Within r2SCAN, intermetallic Mg3Rh2CuIn3 [P-62m, no. 189] (remark: metallic, and in good metals electrons carry most of the heat) is found to have an electronic thermal conductivity by Wiedemann Franz at 300 K of 39 W/(m K), a bulk over shear modulus of 2.42, a longitudinal sound speed of 4.46 km/s, a transverse sound speed of 2.31 km/s, a mean sound speed of 2.58 km/s, a Debye temperature of 294 K and a minimum lattice thermal conductivity of 0.74 W/(m K).
intermetallic ZrGa2 [Cmmm, no. 65] was studied in r2SCAN (remark: metallic, and in good metals electrons carry most of the heat), where its electronic thermal conductivity by Wiedemann Franz at 300 K equals 35 W/(m K), its bulk over shear modulus equals 1.54, its longitudinal sound speed equals 5.31 km/s, its transverse sound speed equals 3.13 km/s, its mean sound speed equals 3.47 km/s, its Debye temperature equals 396 K and its minimum lattice thermal conductivity equals 0.95 W/(m K).
calcium nickel gold nitride (Ca2NiAuN) [P4/mmm, no. 123] was studied in r2SCAN (remark: metallic, and in good metals electrons carry most of the heat), where its electronic thermal conductivity by Wiedemann Franz at 300 K equals 45 W/(m K), its bulk over shear modulus equals 1.93, its longitudinal sound speed equals 4.69 km/s, its transverse sound speed equals 2.60 km/s, its mean sound speed equals 2.89 km/s, its Debye temperature equals 330 K and its minimum lattice thermal conductivity equals 0.80 W/(m K).
Within r2SCAN, platinum silicide (Pt4Si) [P4/nmm, no. 129] (remark: metallic, and in good metals electrons carry most of the heat) is found to have an electronic thermal conductivity by Wiedemann Franz at 300 K of 63 W/(m K), a bulk over shear modulus of 3.36, a longitudinal sound speed of 4.40 km/s, a transverse sound speed of 2.03 km/s, a mean sound speed of 2.29 km/s, a Debye temperature of 274 K and a minimum lattice thermal conductivity of 0.76 W/(m K).